First-principles data

amorphous lanthanum niobium oxide (La0.59Nb0.41O1.91) was studied in r2SCAN+rVV10 (remark: a learned potential made the glass), where its harmonic phonon specific heat at 500 K equals 0.438 J/g·K and its harmonic phonon specific heat at 600 K equals 0.450 J/g·K. Within r2SCAN+rVV10, amorphous Al-Si-Zr-O (cation ratio Al:Si:Zr = 76:12:12) (remark: a learned potential made the glass) is found to have a harmonic phonon specific heat at 100 K of 0.212 J/g·K, a harmonic phonon specific heat at 150 K of 0.366 J/g·K, a harmonic phonon specific heat at 200 K of 0.501 J/g·K, a harmonic phonon specific heat at 250 K of 0.612 J/g·K, a harmonic phonon specific heat at room temperature of 0.699 J/g·K and a harmonic phonon specific heat at 400 K of 0.821 J/g·K. Within r2SCAN+rVV10, amorphous Te-Se-Sb (39 at.% Se and 12 at.% Sb, balance Te) (remark: a learned potential made the glass) is found to have a harmonic phonon specific heat at 500 K of 0.229 J/g·K and a harmonic phonon specific heat at 600 K of 0.229 J/g·K. amorphous titanium hafnium lanthanum oxide (Ti0.5Hf0.3La0.2O1.9) was studied in r2SCAN+rVV10 (remark: a learned potential made the glass), where its harmonic phonon specific heat at 500 K equals 0.476 J/g·K and its harmonic phonon specific heat at 600 K equals 0.492 J/g·K. amorphous Se-Ge-Sb (19 at.% Ge and 17 at.% Sb, balance Se) was studied in r2SCAN+rVV10 (remark: a learned potential made the glass), where its harmonic phonon specific heat at 100 K equals 0.207 J/g·K, its harmonic phonon specific heat at 150 K equals 0.245 J/g·K, its harmonic phonon specific heat at 200 K equals 0.263 J/g·K, its harmonic phonon specific heat at 250 K equals 0.273 J/g·K, its harmonic phonon specific heat at room temperature equals 0.279 J/g·K and its harmonic phonon specific heat at 400 K equals 0.285 J/g·K. Within r2SCAN+rVV10, Zr₀.₆₈Al₀.₃₂Ox glass (remark: a learned potential made the glass) is found to have a harmonic phonon specific heat at 100 K of 0.182 J/g·K, a harmonic phonon specific heat at 150 K of 0.297 J/g·K, a harmonic phonon specific heat at 200 K of 0.390 J/g·K, a harmonic phonon specific heat at 250 K of 0.461 J/g·K, a harmonic phonon specific heat at room temperature of 0.514 J/g·K and a harmonic phonon specific heat at 400 K of 0.582 J/g·K. amorphous tin indium aluminum gallium oxide (Sn0.4In0.28Al0.25Ga0.07O1.7) was studied in r2SCAN+rVV10 (remark: a learned potential made the glass), where its harmonic phonon specific heat at 500 K equals 0.501 J/g·K and its harmonic phonon specific heat at 600 K equals 0.519 J/g·K. amorphous Se-Ge-Sb (25 at.% Ge and 15 at.% Sb, balance Se) was studied in r2SCAN+rVV10 (remark: a learned potential made the glass), where its harmonic phonon specific heat at 500 K equals 0.292 J/g·K and its harmonic phonon specific heat at 600 K equals 0.294 J/g·K. Within r2SCAN+rVV10, amorphous Ge-Te-Sb-Se (30 at.% Te, 20 at.% Sb and 6 at.% Se, balance Ge) (remark: a learned potential made the glass) is found to have a harmonic phonon specific heat at 100 K of 0.189 J/g·K, a harmonic phonon specific heat at 150 K of 0.218 J/g·K, a harmonic phonon specific heat at 200 K of 0.231 J/g·K, a harmonic phonon specific heat at 250 K of 0.238 J/g·K, a harmonic phonon specific heat at room temperature of 0.242 J/g·K and a harmonic phonon specific heat at 400 K of 0.246 J/g·K. Within r2SCAN+rVV10, amorphous Si21.2O57.9Ca6.7Mg3.6Na8.1Li2.4 (remark: a learned potential made the glass) is found to have a harmonic phonon specific heat at 100 K of 0.325 J/g·K, a harmonic phonon specific heat at 150 K of 0.491 J/g·K, a harmonic phonon specific heat at 200 K of 0.620 J/g·K, a harmonic phonon specific heat at 250 K of 0.722 J/g·K, a harmonic phonon specific heat at room temperature of 0.803 J/g·K and a harmonic phonon specific heat at 400 K of 0.919 J/g·K. Within r2SCAN+rVV10, amorphous Si61Sr39 oxide (remark: a learned potential made the glass) is found to have a harmonic phonon specific heat at 100 K of 0.250 J/g·K, a harmonic phonon specific heat at 150 K of 0.359 J/g·K, a harmonic phonon specific heat at 200 K of 0.444 J/g·K, a harmonic phonon specific heat at 250 K of 0.512 J/g·K, a harmonic phonon specific heat at room temperature of 0.567 J/g·K and a harmonic phonon specific heat at 400 K of 0.648 J/g·K. amorphous germanium bismuth aluminum oxide (Ge0.74Bi0.2Al0.06O1.87) was studied in r2SCAN+rVV10 (remark: a learned potential made the glass), where its harmonic phonon specific heat at 100 K equals 0.186 J/g·K, its harmonic phonon specific heat at 150 K equals 0.263 J/g·K, its harmonic phonon specific heat at 200 K equals 0.322 J/g·K, its harmonic phonon specific heat at 250 K equals 0.369 J/g·K, its harmonic phonon specific heat at room temperature equals 0.406 J/g·K and its harmonic phonon specific heat at 400 K equals 0.457 J/g·K. Within r²SCAN, amorphous Cu-N (32 at.% N, balance Cu) (remark: a learned potential made the glass) is found to have a harmonic phonon specific heat at 100 K of 0.260 J/g·K, a harmonic phonon specific heat at 150 K of 0.325 J/g·K, a harmonic phonon specific heat at 200 K of 0.372 J/g·K, a harmonic phonon specific heat at 250 K of 0.407 J/g·K, a harmonic phonon specific heat at room temperature of 0.432 J/g·K and a harmonic phonon specific heat at 400 K of 0.464 J/g·K. amorphous hafnium aluminum silicon yttrium oxide (Hf0.31Al0.3Si0.21Y0.18O1.76) was studied in r2SCAN+rVV10 (remark: a learned potential made the glass), where its harmonic phonon specific heat at 500 K equals 0.519 J/g·K and its harmonic phonon specific heat at 600 K equals 0.542 J/g·K. Within r²SCAN, Ni-Zr-Ti-P glass (25 at.% Zr, 24 at.% Ti and 17 at.% P, balance Ni) (remark: a learned potential made the glass) is found to have a harmonic phonon specific heat at 100 K of 0.233 J/g·K, a harmonic phonon specific heat at 150 K of 0.310 J/g·K, a harmonic phonon specific heat at 200 K of 0.349 J/g·K, a harmonic phonon specific heat at 250 K of 0.371 J/g·K, a harmonic phonon specific heat at room temperature of 0.385 J/g·K and a harmonic phonon specific heat at 400 K of 0.399 J/g·K. Within r2SCAN+rVV10, amorphous Al14.9Y12.6Si11.8O52.9N7.9 (remark: a learned potential made the glass) is found to have a harmonic phonon specific heat at 500 K of 0.744 J/g·K and a harmonic phonon specific heat at 600 K of 0.782 J/g·K.